Simulation summary

crystal	symmetry	theory	remark	excess enthalpy over a mechanical mixture of Pmn21 Sn2STe and Pmn21 Sn2SSe [meV atom⁻¹]
ordered SnS0.5Te0.25Se0.25	Pm, no. 6	PET-MAD-S 1.6 (machine-learned potential)	doubtful: it includes the strain energy of another functional's geometry	5.755